DFT results

We ran r²SCAN on LaBiSnO6 [P-31c] and found that its magnitude of the Bi quadrupole coupling constant is 115 MHz, its position of the highest-frequency peak in the bismuth NQR spectrum is 19.1 MHz, its principal component of the electric field gradient at the tin site is 4.13 ×10²¹ V/m², its (Vxx − Vyy)/Vzz at the Sn site is 0.00, its principal component of the electric field gradient at the oxygen site is -8.36 ×10²¹ V/m² and its (Vxx − Vyy)/Vzz at the O site is 0.89.
When ZnCoSc [Pnma, orthorhombic] is calculated with r²SCAN, the magnitude of the Co quadrupole coupling constant is 41.9 MHz, the position of the highest-frequency peak in the cobalt NQR spectrum is 8.92 MHz, the principal component of the electric field gradient at the zinc site is -4.31 ×10²¹ V/m², the (Vxx − Vyy)/Vzz at the Zn site is 0.07, the magnitude of the Zn quadrupole coupling constant is 12.7 MHz and the position of the highest-frequency peak in the zinc NQR spectrum is 3.81 MHz.